[r2SCAN+rVV10] vacancy-compensated Lu-doped Hf0.5Zr0.5O2 in the antipolar Pbca structure, 6.25% Lu on cation sites, 1.56% V_O on O sites, zero external stress, random alloy modelled by one Hf15Zr15Lu2O63 SQS (remark: not checked against measurements): calculated energy band gap (counting any defect levels) = 3.9 eV
[PBEsol] tetragonal (P42/nmc) ZrO2 with Gd on 12.5% of the cation sites and compensating vacancies on 3.12% of the O sites, clamped to the polar phase's (111) plane at -2% biaxial strain, in its own lowest orientation, one quasi-random Zr28Gd4O62 cell (remark: not checked against measurements; the tetragonal cell is distorted, and is tetragonal only on average; 4f levels left out): calculated energy band gap (counting any defect levels) = 3.9 eV
[HSE06 on r2SCAN+rVV10 geometries] monoclinic P21/c ZrO2 with 12.5% cation-site Ga doping and 3.12% of O sites vacant for charge compensation, epitaxially strained to the (001) plane of the polar phase at -2% biaxial strain, in its own lowest-energy orientation, single Zr28Ga4O62 SQS (remark: not checked against measurements): calculated energy band gap (counting any defect levels) = 5.3 eV
[HSE06 on r2SCAN+rVV10 geometries] polar orthorhombic (Pca21) ZrO2 with Gd on 6.25% of the cation sites, Ce on 3.12% of the cation sites and compensating vacancies on 1.56% of the O sites, stress-free, one quasi-random Zr29Gd2CeO63 cell, uniform polarization reversal with the polar and spacer layers swapping roles (remark: 4f levels left out): calculated energy band gap (at the transition state) = 3.8 eV
[PBEsol] (Be, Si)-codoped w-GaN with Be on 16.7% and Si on 16.7% of cation sites, zero external stress, random alloy modelled by one Ga32Be8Si8N48 SQS (remark: the same calculation in HSE06 missed its lab check): calculated energy band gap (counting any defect levels) = 2.2 eV
[HSE06] wurtzite polymorph of Zn0.67Mg0.33O missing 2.08% of its lattice oxygen with the resulting vacancies uncompensated, zero external stress, random alloy modelled by one Zn32Mg16O47 SQS (remark: this method missed its lab check): calculated energy band gap (counting any defect levels) = 2.6 eV
[HSE06 on r2SCAN+rVV10 geometries] t-phase HfO2 (P42/nmc) with 6.25% Gd (cation-site basis) and 1.56% compensating O vacancies (O-site basis), epitaxially strained to the (001) plane of the polar phase at -2% biaxial strain, in its own lowest-energy orientation, single Hf30Gd2O63 SQS (remark: not checked against measurements; 4f levels left out): calculated energy band gap (counting any defect levels) = 6.0 eV
[PBEsol] tetragonal (P42/nmc) ZrO2 with Ca on 3.12% of the cation sites and compensating vacancies on 1.56% of the O sites, clamped to the polar phase's (111) plane at +1% biaxial strain, in its own lowest orientation, one quasi-random Zr31CaO63 cell (remark: not checked against measurements): calculated energy band gap (counting any defect levels) = 3.9 eV
[r2SCAN+rVV10] antipolar orthorhombic (Pbca) ZrO2 with Ce on 6.25% of the cation sites, clamped to the polar phase's (001) plane at -2% biaxial strain, in its own lowest orientation, one quasi-random Zr30Ce2O64 cell (remark: not checked against measurements): calculated energy band gap (counting any defect levels) = 2.5 eV
[HSE06 on r2SCAN+rVV10 geometries] (Zn, Nb)-codoped w-GaN with Zn on 16.7% and Nb on 8.33% of cation sites, zero external stress, random alloy modelled by one Ga36Zn8Nb4N48 SQS (remark: this method missed its lab check): calculated energy band gap (counting any defect levels) = 2.3 eV
[LDA] vacancy-compensated Cd-doped HfO2 in the antipolar Pbca structure, 9.38% Cd on cation sites, 4.69% V_O on O sites, zero external stress, random alloy modelled by one Hf29Cd3O61 SQS (remark: not checked against measurements): calculated energy band gap (counting any defect levels) = 3.1 eV
[HSE06 on r2SCAN+rVV10 geometries] Hf0.5Zr0.5O2:Ce (Pca2₁, Ce on 12.5% of cation sites), zero external stress, one special quasi-random Hf14Zr14Ce4O64 cell, domain-wall-free switching with interchange of the spacer and polar layers (remark: the band's highest image may be no saddle; another path to the same state is lower): calculated energy band gap (at the transition state) = 4.1 eV